With MACE-MPA-0 (machine-learned potential), we obtain for Ca2AlGaSn2H2 [P3m1] a Hill shear modulus of 25.25 GPa, a Young's modulus (Voigt–Reuss–Hill average) of 63.30 GPa, an elastic stiffness c11 of 95.72 GPa, an elastic stiffness c12 of 41.50 GPa, an elastic stiffness c13 of 24.40 GPa and an elastic stiffness c33 of 46.41 GPa.